First-principles data

| crystal | system | method | remark | net growth per cycle (GPC) of Rh at 200 °C [atoms/nm²] | net growth per cycle (GPC) of Rh at 300 °C [atoms/nm²] | net growth per cycle (GPC) of Rh at 400 °C [atoms/nm²] |
|---|---|---|---|---|---|---|
| three-step thermal Rh ALD on Rh(211) (cyclopentadienylbis(ethylene)rhodium(I), then O2, then H2) | doses: 10 Pa for 2 s then 100 Pa for 10 s then 100 Pa for 10 s, with 5 s purges | a mean-field microkinetic model on r2SCAN+rVV10//rev-vdW-DF2 (worse than guessing on published processes) | this model missed its lab check; every site acts as a step edge in the model; the precursor already loosens a ligand as it lands; the model has no sink for the precursor's carbon, so any that stays limits growth; saturation is unsure, as dense layers rebuild the surface; the slab's lower magnetic state isn't used; self-limited growth | 2.4 | 2.3 | 2.3 |